Simulation summary

Q: What does HSE06 hybrid DFT give for interstitial Cu in Al8SbAs7 [F-43m] (an ordered alloy)?
A: The distance from the Cu atom to its nearest neighbour, As (charge +1) is 2.48 Å.